## Be$_5$Co (#216), (100) surface, a half layer of Be termination above 2 Be
r2SCAN results
outward relaxation of surface Be atoms relative to the slab center: -0.45 Å

## W(S$_{1-x}$Se$_x$)$_2$ (x = 0.889) (#194), randomly substituted solid solution
r²SCAN+rVV10 results
average volume per atom: 20.4 Å3/atom